Calculated properties

- Y2Pt9Ge3 (space group C2/c): r2SCAN E_f -0.83 eV/atom
- Sc2Ir3Ge5 (space group Ibam), no spin: r2SCAN E_f -0.61 eV/atom
- Ta3Nb2B6 (space group Cmmm): r2SCAN E_f -0.85 eV/atom
- Sc3Bi2S (space group Immm): PBEsol E_f -1.08 eV/atom
- Bi12GeO20 (space group I23): HSEsol E_f -1.25 eV/atom
- Zr5AuSb3 (space group P6_3/mcm): r2SCAN E_f -0.83 eV/atom
- thortveitite-type Mg2As2O7: r²SCAN+rVV10 E_f -2.09 eV/atom
- MgCdFe2Ti2(PO4)6 (space group R3): r²SCAN+U E_f -2.56 eV/atom